Computed values

Crystal	Space group	Case	Functional	Conduction band minimum below the vacuum level [eV]
(010) SnPbSSe surface	Cm	4.2 Å thick	GGA-PBEsol	4.0
SnGa2I6	R3	2D sheet, N = 4 layers	HISS	3.4
(010) Bi3AsSe3 surface	P21/m	4.2 Å thick	DFT-LDA	4.3
(100) HfTlSe2Cl surface	P21/m	8.2 Å thick	HSE	3.7
(001) IrAsTe surface	P213	9.2 Å thick	GGA-PBEsol	4.7
RbIn4I5	-	(100) film, about 11 Å thick ({310} on the underlying cubic axes)	r²SCAN	2.5
(11-20) CuSiAsS surface	R3m	3.8 Å thick	GGA-PBEsol	4.1
ordered InP0.75Sb0.25	-	(11-20) surface slab, thickness ≈ 11 Å, indexed as {110} in the underlying cubic cell, As substituted for the outermost Sb	GGA-PBEsol	4.2